First-principles data

With PET-OMat-S (machine-learned potential), we obtain for MgZn3S4 [Pm] a volume of 20.9 Å³/atom.
With HSE03, we obtain for S3 Se1 Sn1 W1 [P3m1] (+2% biaxial strain in the (0001) plane) (remark: doubtful: the gap is so narrow that the bands may be crossed or inverted) a calculated E_g (direct) of 1.266 eV.